Computed values

Compound  System  Method  RPA-corrected lithium vacancy formation energy [eV]
B1 LiBr  v_Li (q = 0)  r2SCAN with the RPA's correction  4.87